Simulation summary

Crystal	Space group	Method	Remark	Formation energy per atom [eV per atom]
rhombohedral zinc copper tin oxide (ZnCuSn2O6)	R3, #146	SevenNet-l3i5 (machine-learned potential)	-	-1.28
orthorhombic ordered K1.75Na0.25O	Imm2, #44	optB88-vdW	-	-1.33
tetragonal In3Ga2As2Sb3	I-4m2, #119	r2SCAN	-	-0.26
rhombohedral Mg2Pb3S4Se	R-3m, #166	LAK	doubtful: it includes the strain energy of another functional's geometry	-1.01